1. rhombohedral BiAlO3: PET-OMat-S (machine-learned potential) mean lattice thermal conductivity at 300 K 4.177 W/(m K), lattice thermal conductivity across the c axis at 300 K 4.000 W/(m K), lattice thermal conductivity along the c axis at 300 K 4.531 W/(m K), mean lattice thermal conductivity at 300 K with a single isotope of each element 4.178 W/(m K)